Calculated properties

hybrid DFT (HSE06) run on NbRhPtCu (I-4m2), Pd substituting for Pt, 1 in 8 finished: N(E) within ~0.4 eV of EF = 0.331 states/eV per atom
rVV10 run on HBiSe2O6 (Cmc21, no. 36) finished: calculated Eg^dir = 3.591 eV
vdW-DF-C09 run on (1 1 0)-oriented ZnZrSc4 surface (P4/mmm, no. 123), slab thickness = 9.1 Å finished: work function = 2.62 eV
DFT (r2SCAN) run on (1 0 0)-oriented NiRb2Sb2 surface (Cmcm, no. 63), slab thickness = 7.3 Å finished: valence band maximum below the vacuum level = 2.31 eV
HLE16 run on (11-20)-oriented ordered Sn0.2Ge0.8S0.2Se0.8 surface (R3m, no. 160), slab thickness = 5.9 Å finished: valence band maximum below the vacuum level = 6.18 eV
DFT (PBEsol) run on 2H-tungsten ditelluride (P63/mmc, no. 194), titanium replacing tungsten (Ti_{W}), dopant: Ti, 12.5% finished: calculated largest spacing between adjacent energy levels near the Fermi level = 0.345 eV [observed: WTe2 (1T', 6-layer polytype): band gap 0.06 eV (quantum spin Hall monolayer on bilayer graphene/6H-SiC, scanning tunneling spectroscopy)]
hybrid DFT (HSE06) run on WTa4C2N3 (P3m1, no. 156), vanadium replacing tantalum (site 2 of 4), sublattice concentration 1/16 finished: N(E) within ~0.4 eV of EF = 0.232 states/eV per atom
DFT (r2SCAN) run on (1 1 0)-oriented PdIrNb2 surface (P4/mmm, no. 123), slab thickness = 6.0 Å finished: average nearest-neighbour interatomic distance = 2.702 Å, film thickness (nucleus to nucleus) = 4.077 Å, closest atom–atom distance = 2.649 Å